DFT results

Ga₂NAs in P3m1, #156
functional: DFT-r2SCAN
lattice constant a: 3.601 Å
lattice constant c: 11.90 Å
density: 5.675 g/cm³
mean distance to the nearest neighbour: 2.116 Å
shortest distance from As to its first shell of neighbours: 2.326 Å
longest distance from As to its first shell of neighbours: 2.466 Å

CdZnTe2 in P3m1
functional: DFT-PBE
lattice constant a: 4.510 Å
lattice constant c: 7.457 Å
density: 5.475 g/cm³
mean distance to the nearest neighbour: 2.729 Å
shortest distance from Te to its first shell of neighbours: 2.681 Å
longest distance from Te to its first shell of neighbours: 2.856 Å

SrCa3F8 in Pm-3m, +3% uniaxial strain along [111], other dimensions held
functional: PBEsol+D3(BJ)
computed band gap: 6.8 eV

terbium arsenide in Fm3̄m, #225, (001) plane strained biaxially by -2.25%
functional: DFT-PBEsol
magnetic moment: 3.0 μB per atom

Bi₃SbTe₆ in R3m, #160, biaxially strained by -1.5% in the (0001) plane, cell otherwise fixed
functional: DFT (LDA)
energy relative to the unstrained cell: 4.866 meV/atom
mean in-plane stress, positive in tension: -1.665 GPa

ZrHf3Si4 in Cmc21, Cmc21 order with 50% unlike pairs
functional: DFT-r2SCAN
formation energy: -0.9 eV per atom

RbK₅Cl₆ in C2/m, #12, (100) plane strained biaxially by +2.25%
functional: DFT-PBEsol
volume: 32 Å³ per atom

NiAs-type molybdenum mononitride
functional: DFT-PBE
lattice constant a: 2.855 Å
lattice constant c: 5.689 Å
density: 9.094 g/cm³
mean distance to the nearest neighbour: 2.177 Å
shortest distance from N to its first shell of neighbours: 2.177 Å
longest distance from N to its first shell of neighbours: 2.177 Å
lab value: MoN (hexagonal): density = 9.18 g/cm³ (theoretical density)